Computed values

We ran r²SCAN+rVV10 on the 180° polarization domain wall on (31-40) in wurtzite-structure GaN (an IDB* with a kink every 3½ cells, whose step moves those kinks, at +4% biaxial strain across the polar axis) (remark: not checked against measurements; small changes of the gap are unreliable) and found that its calculated energy band gap (of a single domain, on the supercell's k-mesh) is 1.8 eV, its calculated energy band gap (with the walls, on the supercell's k-mesh) is 1.8 eV, its valence-band offset relative to a single domain is 0.03 eV and its conduction band edge energy referenced to the single-domain conduction band edge is 0.00 eV.

We ran HSE06 on Mn-substituted m-phase Hf0.5Zr0.5O2 (P21/c) with a Mn cation fraction of 3.12% and a compensating O-vacancy fraction of 1.56% (stress-free, one quasi-random Zr16Hf15MnO63 cell) (remark: not checked against measurements) and found that its calculated energy band gap (counting any defect levels) is 4.1 eV.

When wurtzite Al0.75Sc0.25N doped with 16.7% Y on the cation sites ((0001) film at -3% biaxial strain, one quasi-random Al28Sc12Y8N48 cell) is calculated with HSE06 on r²SCAN+rVV10 geometries (remark: this method missed its lab check), the calculated energy band gap (counting any defect levels) is 4.3 eV.

We ran r²SCAN+rVV10 on tetragonal (P42/nmc) ZrO2 with Gd on 6.25% of the cation sites, Ge on 3.12% of the cation sites and compensating vacancies on 1.56% of the O sites (stress-free, one quasi-random Zr29Gd2GeO63 cell) (remark: not checked against measurements; 4f levels left out) and found that its calculated energy band gap (counting any defect levels) is 4.6 eV.

We ran HSE06 on r²SCAN+rVV10 geometries on vacancy-compensated Ca-doped Pca2₁ ZrO2, Ca on 3.12% of cation sites and vacancies on 1.56% of O sites ((111) film at +3% biaxial strain, one quasi-random Zr31CaO63 cell, uniform polarization reversal with oxygen crossing the cation planes, through Pbcm) and found that its calculated energy band gap (at the transition state) is 4.9 eV.

When Mg-Hf codoped zincblende Al0.67Sc0.33N with 2.08% and 2.08% of the cations replaced, respectively (stress-free, one quasi-random Al30Sc16HfMgN48 cell) is calculated with HSE06 on r²SCAN+rVV10 geometries (remark: this method missed its lab check), the calculated energy band gap (counting any defect levels) is 3.7 eV.

We ran PBEsol on antipolar orthorhombic (Pbca) ZrO2 with Gd on 3.12% of the cation sites and Ta on 3.12% of the cation sites (stress-free, one quasi-random Zr30GdTaO64 cell) (remark: not checked against measurements; 4f levels left out) and found that its calculated energy band gap (counting any defect levels) is 3.6 eV.

When wurtzite AlN doped with 50% Sc on the cation sites ((0001) film at +1% biaxial strain, one quasi-random Al24Sc24N48 cell) is calculated with r²SCAN+rVV10 (remark: the same calculation in HSE06 missed its lab check), the calculated energy band gap (counting any defect levels) is 2.3 eV.